DFT results

Crystal; Space group; Method; Result
C₁₆H₁₆N₂O₅S; P2₁, monoclinic; r²SCAN+rVV10; "average partial charge on carbon by Bader partitioning 0.19 e; average partial charge on hydrogen by Bader partitioning 0.12 e; average partial charge on oxygen by Bader partitioning -1.27 e; average partial charge on nitrogen by Bader partitioning -0.81 e; average partial charge on sulfur by Bader partitioning 2.97 e"
S₈Ta₄Zr; P6₃/mmc, hexagonal; r²SCAN; "average partial charge on zirconium by Bader partitioning 2.08 e; average partial charge on tantalum by Bader partitioning 1.62 e; average partial charge on sulfur by Bader partitioning -1.07 e"
Tm2GeI2; R-3m; r²SCAN+rVV10; "average partial charge on thulium by Bader partitioning 1.72 e; average partial charge on germanium by Bader partitioning -2.05 e; average partial charge on iodine by Bader partitioning -0.69 e"
AlGePt₂Sr; P4/nmm, tetragonal; r²SCAN; "average partial charge on strontium by Bader partitioning 1.42 e; average partial charge on platinum by Bader partitioning -1.75 e; average partial charge on aluminum by Bader partitioning 1.83 e; average partial charge on germanium by Bader partitioning 0.26 e"
IrPTe; P2₁3, cubic; r²SCAN; "average partial charge on iridium by Bader partitioning -0.23 e; average partial charge on phosphorus by Bader partitioning -0.10 e; average partial charge on tellurium by Bader partitioning 0.33 e"
O₈SrTi₄; C2/m, monoclinic; r²SCAN+U; "average partial charge on strontium by Bader partitioning 1.69 e; average partial charge on titanium by Bader partitioning 2.19 e; average partial charge on oxygen by Bader partitioning -1.31 e"
B₂MoSc; Pmc2₁, orthorhombic; r²SCAN; "average partial charge on scandium by Bader partitioning 1.55 e; average partial charge on molybdenum by Bader partitioning 0.40 e; average partial charge on boron by Bader partitioning -0.97 e"
ordered BaGa₁.₅Al₀.₅; Fmmm, orthorhombic; r²SCAN; "average partial charge on barium by Bader partitioning 1.23 e; average partial charge on gallium by Bader partitioning -0.98 e; average partial charge on aluminum by Bader partitioning 0.48 e"
Ag₂BaCaZn₂; P3̄m1, trigonal; r²SCAN; "average partial charge on barium by Bader partitioning 1.24 e; average partial charge on calcium by Bader partitioning 1.36 e; average partial charge on silver by Bader partitioning -0.93 e; average partial charge on zinc by Bader partitioning -0.37 e"
CoGeO₄Zn; P4₁22, tetragonal; r²SCAN+U; "average partial charge on zinc by Bader partitioning 1.36 e; average partial charge on cobalt by Bader partitioning 1.38 e; average partial charge on germanium by Bader partitioning 2.51 e; average partial charge on oxygen by Bader partitioning -1.31 e"
Cs4HfTe4; I-42m; r²SCAN+rVV10; "average partial charge on cesium by Bader partitioning 0.77 e; average partial charge on hafnium by Bader partitioning 1.73 e; average partial charge on tellurium by Bader partitioning -1.20 e"
In₂Mg₃; R3̄m, rhombohedral; r²SCAN; "average partial charge on magnesium by Bader partitioning 0.91 e; average partial charge on indium by Bader partitioning -1.37 e"
Ba₂F₅O₈Si₂Y₃; Pba2, orthorhombic; r²SCAN; "average partial charge on barium by Bader partitioning 1.68 e; average partial charge on yttrium by Bader partitioning 2.34 e; average partial charge on silicon by Bader partitioning 3.30 e; average partial charge on oxygen by Bader partitioning -1.60 e; average partial charge on fluorine by Bader partitioning -0.83 e"
V3C; Cmcm; r²SCAN; "average partial charge on vanadium by Bader partitioning 0.61 e; average partial charge on carbon by Bader partitioning -1.82 e"
Ca3YIn4; P4/mmm; r²SCAN; "average partial charge on calcium by Bader partitioning 1.31 e; average partial charge on yttrium by Bader partitioning 1.43 e; average partial charge on indium by Bader partitioning -1.34 e"
AuCs₂K₃P₂; P6₃/mmc, hexagonal; r²SCAN+rVV10; "average partial charge on cesium by Bader partitioning 0.64 e; average partial charge on potassium by Bader partitioning 0.74 e; average partial charge on gold by Bader partitioning -0.77 e; average partial charge on phosphorus by Bader partitioning -1.37 e"
N₂TiY; R3̄m, rhombohedral; r²SCAN; "average partial charge on yttrium by Bader partitioning 1.81 e; average partial charge on titanium by Bader partitioning 1.91 e; average partial charge on nitrogen by Bader partitioning -1.86 e"
Ag₅AtF₄; C2/m, monoclinic; r²SCAN; "average partial charge on silver by Bader partitioning 0.62 e; average partial charge on astatine by Bader partitioning -0.10 e; average partial charge on fluorine by Bader partitioning -0.75 e"
As₅La₃Ti; P6₃/mcm, hexagonal; r²SCAN; "average partial charge on lanthanum by Bader partitioning 1.60 e; average partial charge on titanium by Bader partitioning 1.44 e; average partial charge on arsenic by Bader partitioning -1.25 e"
Cu₂HK₃O₁₄P₄; P1̄, triclinic; r²SCAN+U; "average partial charge on potassium by Bader partitioning 0.89 e; average partial charge on copper by Bader partitioning 1.33 e; average partial charge on hydrogen by Bader partitioning 0.66 e; average partial charge on phosphorus by Bader partitioning 3.86 e; average partial charge on oxygen by Bader partitioning -1.53 e"
BaAg2SiTe2S2; C2; r²SCAN+rVV10; "average partial charge on silver by Bader partitioning 0.24 e; average partial charge on barium by Bader partitioning 1.47 e; average partial charge on silicon by Bader partitioning 1.93 e; average partial charge on tellurium by Bader partitioning -0.65 e; average partial charge on sulfur by Bader partitioning -1.29 e"
Cu3Bi; Pm-3m; r²SCAN; "average partial charge on copper by Bader partitioning 0.01 e; average partial charge on bismuth by Bader partitioning -0.03 e"
VSb(SeO3)4; P21/c; r²SCAN; "average partial charge on vanadium by Bader partitioning 2.01 e; average partial charge on antimony by Bader partitioning 3.12 e; average partial charge on selenium by Bader partitioning 2.11 e; average partial charge on oxygen by Bader partitioning -1.13 e"
HfMgNY₂; P4/mmm, tetragonal; r²SCAN; "average partial charge on yttrium by Bader partitioning 1.26 e; average partial charge on magnesium by Bader partitioning 0.35 e; average partial charge on hafnium by Bader partitioning -0.79 e; average partial charge on nitrogen by Bader partitioning -2.09 e"
Al₃MnSc₂; R3̄m, rhombohedral; r²SCAN; "average partial charge on scandium by Bader partitioning 1.40 e; average partial charge on manganese by Bader partitioning -1.06 e; average partial charge on aluminum by Bader partitioning -0.58 e"
CuK₃Sn₄; Pmmn, orthorhombic; r²SCAN; "average partial charge on potassium by Bader partitioning 0.77 e; average partial charge on copper by Bader partitioning -0.34 e; average partial charge on tin by Bader partitioning -0.50 e"
Ca₃Pt₄Y₃; Amm2, orthorhombic; r²SCAN; "average partial charge on calcium by Bader partitioning 1.21 e; average partial charge on yttrium by Bader partitioning 1.60 e; average partial charge on platinum by Bader partitioning -2.11 e"
SSe₃Sn₃; Cmcm, orthorhombic; r²SCAN+rVV10; "average partial charge on tin by Bader partitioning 1.10 e; average partial charge on selenium by Bader partitioning -0.79 e; average partial charge on sulfur by Bader partitioning -0.91 e"
FeNb₃S₆; P6₃22, hexagonal; r²SCAN; "average partial charge on iron by Bader partitioning 1.12 e; average partial charge on niobium by Bader partitioning 1.59 e; average partial charge on sulfur by Bader partitioning -0.98 e"
GdNiSn; Pnma, orthorhombic; r²SCAN; "average partial charge on gadolinium by Bader partitioning 1.48 e; average partial charge on nickel by Bader partitioning -0.81 e; average partial charge on tin by Bader partitioning -0.67 e"
Cr₂DyGe₂; I4/mmm, tetragonal; r²SCAN; "average partial charge on dysprosium by Bader partitioning 1.58 e; average partial charge on chromium by Bader partitioning 0.48 e; average partial charge on germanium by Bader partitioning -1.27 e"
Cu₄La₃O₂P₄; I4/mmm, tetragonal; r²SCAN; "average partial charge on lanthanum by Bader partitioning 1.87 e; average partial charge on copper by Bader partitioning 0.20 e; average partial charge on phosphorus by Bader partitioning -0.93 e; average partial charge on oxygen by Bader partitioning -1.34 e"